DFT results

HgP₂ (Pna2₁, #33) | r2SCAN meta-GGA | averaged Hg self-IFC: 74 N/m | averaged P self-IFC: 189 N/m
Sr₄LaO(BO₃)₃ (Cm, #8) | r2SCAN meta-GGA | averaged Sr self-IFC: 128 N/m | averaged La self-IFC: 190 N/m | averaged B self-IFC: 604 N/m | averaged O self-IFC: 267 N/m
Ba₇Rh(BO₃)₆ (R3̄, #148) | r2SCAN meta-GGA | averaged Ba self-IFC: 105 N/m | averaged Rh self-IFC: 500 N/m | averaged B self-IFC: 581 N/m | averaged O self-IFC: 282 N/m
C1b MnPtSb | r2SCAN meta-GGA | averaged Mn self-IFC: 96 N/m | averaged Pt self-IFC: 149 N/m | averaged Sb self-IFC: 156 N/m
Mg₃Ta₂Al₁₈ (Fd3̄m, #227) | r2SCAN meta-GGA | averaged Mg self-IFC: 44 N/m | averaged Ta self-IFC: 327 N/m | averaged Al self-IFC: 103 N/m
CsCl-type ErCd | r2SCAN meta-GGA | averaged Er self-IFC: 77 N/m | averaged Cd self-IFC: 53 N/m
BiMnSbO₆ (P3̄1c, #163) | r2SCAN+U | averaged Bi self-IFC: 130 N/m | averaged Mn self-IFC: 465 N/m | averaged Sb self-IFC: 574 N/m | averaged O self-IFC: 214 N/m
silver gallium sulfide (Pna2₁, #33) | r2SCAN meta-GGA | averaged Ag self-IFC: 47 N/m | averaged Ga self-IFC: 176 N/m | averaged S self-IFC: 148 N/m
W6Co6C (Fd-3m) | r2SCAN meta-GGA | averaged W self-IFC: 216 N/m | averaged Co self-IFC: 200 N/m | averaged C self-IFC: 279 N/m
Gd₅As₂O₁₀I (C2/m, #12) | r2SCAN meta-GGA | averaged Gd self-IFC: 201 N/m | averaged As self-IFC: 403 N/m | averaged O self-IFC: 172 N/m | averaged I self-IFC: 71 N/m
MgSbAsO₆ (P3̄1c, #163) | r2SCAN meta-GGA | averaged Mg self-IFC: 105 N/m | averaged Sb self-IFC: 646 N/m | averaged As self-IFC: 585 N/m | averaged O self-IFC: 269 N/m
ScAlCr2O6 (R3) | r2SCAN+U | averaged Sc self-IFC: 278 N/m | averaged Al self-IFC: 277 N/m | averaged Cr self-IFC: 368 N/m | averaged O self-IFC: 243 N/m